Computed values

When copper vacancy diffusion in monoclinic CdCu₂Se₃SiTe (space group Cm) (ion charge: 1, path: the easiest) is calculated with r2SCAN on a learned potential's paths, the migration energy is 0.78 eV.
We ran DFT (r2SCAN) on the F_O–Ge_In center in bixbyite In₂O₃ (space group Ia3̄) and found that its lowest energy found at a separation of 4.78 Å relative to the nearest-neighbor pair (charge state +2) is 0.32 eV and its lowest energy found at a separation of 4.98 Å relative to the nearest-neighbor pair (charge state +2) is 0.21 eV.